crystal & space group & system & method & remark & result \\
\hline
BaOsTeO6 & P312 & neutral O interstitial, 27-atom cell & SCAN & - & M_tot per cell 4 μB; largest local spin magnetic moment μ_spin 1.696 μB \\
Sr4PbS5 & I4/mmm & Sb substituting for S (next to 6 Sr), 1 in 25 & hybrid DFT (HSE06) & doubtful: the run may have ended in a false, metastable or unconverged electronic or spin state & computed largest energy gap near the Fermi level 1.389 eV; computed electronic gap between occupied and empty levels 0.000 eV \\
Cu2ZnSiSSe3(010) surface & Cm & slab thickness = 7.7 Å & r²SCAN+rVV10 & - & EA 3.92 eV \\
Zr3AgZn2 & P4/mmm & vanadium dopant on a zirconium site (13-fold site), 1 out of 12 & DFT (r2SCAN) & doubtful: it includes the strain energy of another functional's geometry & ΔE_sub 0.82 eV \\
RuRh2Pt(100) surface & I4/mmm & slab thickness = 7.6 Å & hybrid DFT (HSE06) & doubtful: it includes the strain energy of another functional's geometry & surface energy 2.83 J/m² \\
YSc4AlN6 & P2/m & - & DFT (r2SCAN) & - & cell parameter a 5.534 Å; lattice parameter b 3.188 Å; lattice parameter c 7.821 Å \\
MgSc3Fe2(110) surface & P4/mmm & slab thickness = 11.0 Å & hybrid DFT (HSE06) & doubtful & work function Φ 3.41 eV \\
Rb2OsO2F4 & C2/m & - & r²SCAN+D3(BJ)-ATM & doubtful & computed largest energy gap near the Fermi level 2.082 eV \\
hcp Ba & P6_3/mmc & - & hybrid DFT (HSE06) & - & electronic DOS in a window of about ±0.2 eV centered on the Fermi energy 1.263 states/eV per atom; average electron speed at the Fermi level 2.981 10⁵ m/s \\
Pb4SnSe2Te3 & C2/m & (010) surface, 4.4 Å film & DFT (r2SCAN) & - & ionization potential (IP) 4.95 eV \\
Sc2CF2 & P-3m1 & Si substituting for C, 25% Si & HSE06+D3 & - & computed largest energy gap near the Fermi level 0.980 eV; computed electronic gap between occupied and empty levels 0.980 eV \\
Sc2CuNi5Ge & Cm & - & DFT (r2SCAN) & - & enthalpy of formation -0.41 eV per atom \\
ordered Sr0.5Ca0.5ZnSi & P-3m1 & - & HSE12s & - & electronic DOS in a window of about ±0.4 eV centered on the Fermi energy 0.182 states/eV per atom \\
ordered ZnSe0.25Te0.75 & P3m1 & - & hybrid DFT (HSE06) & - & computed largest energy gap near the Fermi level 1.637 eV; computed electronic gap between occupied and empty levels 1.637 eV \\
Mg3Pb5S7Se & Cm & neutral S vacancy (site 5 of 7), 48-atom cell, from the pure elements & hybrid DFT (HSE06) & doubtful: it includes the strain energy of another functional's geometry & defect formation enthalpy ΔH_f 3.54 eV \\
Mo3MnAl2C2(11-20) surface & P3m1 & slab thickness = 4.4 Å & hybrid DFT (HSE06) & - & electronic DOS in a window of about ±0.2 eV centered on the Fermi energy 0.308 states/eV per atom; spin polarisation near the Fermi level -11.91 %; largest local spin magnetic moment μ_spin 3.387 μB \\
Nb5CrMn4 & P4/mmm & (110) surface, 8.6 Å film & HSE12 & - & electronic DOS in a window of about ±0.2 eV centered on the Fermi energy 0.475 states/eV per atom; spin polarisation near the Fermi level -28.90 %; largest local spin magnetic moment μ_spin 3.796 μB \\
Ta4CrFe3 & P4/mmm & - & MS1 & - & electronic DOS in a window of about ±0.4 eV centered on the Fermi energy 0.714 states/eV per atom; spin polarisation near the Fermi level 47.01 %; largest local spin magnetic moment μ_spin 1.452 μB \\
Zr2TiSe3Te3 & P3m1 & P_{Se} defect (site 3 of 3), 1 out of 12 & HSE06+D3(BJ) & - & ΔE_sub 1.70 eV \\
RbO2(010) surface & C2/c & slab thickness = 4.5 Å & DFT-LDA & doubtful: it includes the strain energy of another functional's geometry & surface energy 0.35 J/m² \\
PtBiSe & P2_13 & Pb_{Bi} defect, 1 out of 8 & r²SCAN+SOC & doubtful: it includes the strain energy of another functional's geometry & ΔE_sub -0.32 eV \\
HfMoSi4(110) surface & P4/mmm & slab thickness = 9.1 Å & DFT (r2SCAN) & - & surface energy 1.83 J/m² \\
CaAuBi2(101) surface & P4/nmm & slab thickness = 12.6 Å & hybrid DFT (HSE06) & doubtful: it includes the strain energy of another functional's geometry & surface energy 0.41 J/m² \\
Zr3Pd2Zn7 & C2/m & neutral Zr vacancy (20-fold site), 36-atom cell & DFT (r2SCAN) & - & electronic DOS in a window of about ±0.4 eV centered on the Fermi energy 0.799 states/eV per atom \\
La2FeGe4 & Amm2 & - & DFT (r2SCAN) & doubtful & Voigt–Reuss–Hill shear modulus 46.36 GPa; VRH Young's modulus 114.7 GPa; ν_H 0.237; longitudinal sound velocity v_l (polycrystalline) 4.516 km/s; polycrystalline transverse sound velocity 2.650 km/s; Θ_D (elastic) 310.1 K \\
Ba4CuAu2 & C2/m & - & DFT (PBEsol) & - & electronic DOS in a window of about ±0.4 eV centered on the Fermi energy 0.775 states/eV per atom; Voigt–Reuss–Hill shear modulus 9.86 GPa; VRH Young's modulus 25.67 GPa; maximum zone-centre phonon frequency ω_max of the modelled cell 160.2 1/cm; ν_H 0.301; longitudinal sound velocity v_l (polycrystalline) 2.328 km/s \\
BeMg2Te2Se & Cm & - & DFT (r2SCAN) & - & hole effective mass m_h* harmonically averaged over directions 0.507 m_0 \\
Sr2Ir3PtGa4 & P-4m2 & neutral Pt-on-Ir antisite (4-fold site), 30-atom cell, from the pure elements & DFT (PBEsol) & - & defect formation enthalpy ΔH_f -0.71 eV \\
V4Cr(10-11) surface & R-3m & slab thickness = 3.4 Å & DFT (r2SCAN) & - & surface energy 2.95 J/m² \\
Sr2SnS3(001) surface & C2/c & slab thickness = 7.9 Å & HSEsol & - & computed electronic band gap 2.70 eV \\
ZrTa3Nb4 & P4/mmm & neutral V_{Ta} defect (site 2 of 3), 32-atom supercell, referenced to the pure elements & hybrid DFT (HSE06) & doubtful: it includes the strain energy of another functional's geometry & defect formation enthalpy ΔH_f 2.56 eV \\
Cs2CaI2Cl2 & I4/mmm & - & DFT (PBEsol) & doubtful: two programs disagree under PBEsol & electron effective mass 0.59 m_0 \\